Simulation summary

clean (110) surface of GaAs, surface Ga atom (bonded to 3 As, and to Cl of the adsorbate; 0.6 Å below the adsorbate-free surface's top heavy atom) beside intact adsorbed Cl2, θ = 0.74 nm⁻²; PBEsol ΔSCF on r2SCAN+rVV10 geometries (remark: its lab check passed, but had no case like this; its calibration, in a metal, may not carry over; at best metastable, as a reacted form is lower); Ga 2p3/2 core ionization energy (relative to the vacuum level of the surface with no adsorbate, calibrated using one experimental peak): 1121.90 eV
adsorbate-free β-Ga₂O₃(010), surface Ga atom (bonded to 3 O, and to Cl of the adsorbate; 0.1 Å above the adsorbate-free surface's top heavy atom; Ga-O 1.77 to 1.91 Å, Ga-adsorbate Cl 2.31 Å; one of 2 alike) beside reacted HfCl4 (split into Cl3Hf (on Ga and O) and Cl (on Ga)), θ = 0.73 nm⁻²; r2SCAN ΔSCF on r2SCAN+rVV10 geometries (remark: its lab check passed, but had no case like this; the surface is metastable, as it has a lower form; its calibration, in a metal, may not carry over; other products may be lower); Ga 2p3/2 core ionization energy (relative to the vacuum level of the surface with no adsorbate, calibrated using one experimental peak): 1123.25 eV
bare GaN(10-10), surface Ga atom (bonded to 3 N, and to F of the adsorbate; 0.1 Å below the adsorbate-free surface's top heavy atom; Ga-N 1.89 to 1.94 Å, Ga-adsorbate F 1.92 Å) beside intact adsorbed SiF4, coverage 1.01 per nm²; PBEsol ΔSCF on r2SCAN+rVV10 geometries (remark: its lab check passed, but had no case like this; partly dissociated, with a bond stretched by over 18%; its calibration, in a metal, may not carry over); Ga 2p3/2 core ionization energy (relative to the vacuum level of the surface with no adsorbate, calibrated using one experimental peak): 1122.54 eV